Simulation summary

- a free-standing (001) film of 6 cation layers cut from polar orthorhombic (Pca21) Hf0.5Zr0.5O2, polar axis c, Hf and Zr in alternate planes, with 2 H2O taken up on each face per 26 Å² cell, faces named by its polarization as cut: r2SCAN+rVV10 (remark: not checked against measurements; the film left that phase as it relaxed, and what it became depends on the search) slab energy in excess of the bulk crystal and free H2O at 0 K, divided by the total area of both surfaces -0.124 J m-2, formation energy relative to monoclinic P21/c bulk and gas-phase H2O at 0 K 5.1 meV per cation
- free-standing (112) slab of tetragonal (P42/nmc) ZrO2 with 8 cation layers, indexed on a 3.6 × 3.6 × 5.2 Å cell, in-plane lattice relaxed, with areas as cut, bare: HSE06 on r2SCAN+rVV10 geometries (remark: not checked against measurements; the film left that phase as it relaxed, and what it became depends on the search) surface excess energy per unit area relative to the parent crystal, averaged over both sides 0.901 J m-2, ΔE_tot w.r.t. the bulk P21/c phase 355.3 meV per cation